We ran ωB97X-D3(BJ) on the gas-phase ligand exchange MoF5 + Al(N(CH3)2)3 → Mo(N(CH3)2)F4 + Al(N(CH3)2)2F and found that its Mo-N distance (new bond, first product) is 1.86 Å, its MBO(Mo–N) for the new bond in the first product is 1.33, its Hirshfeld charge of Mo in the first product is 0.96 e, its length of the new aluminum–fluorine bond in the second reaction product is 1.66 Å, its Mayer bond index for the Al-F bond formed in the second product is 1.05 and its Hirshfeld partial charge q(Al) in the second product is 0.64 e.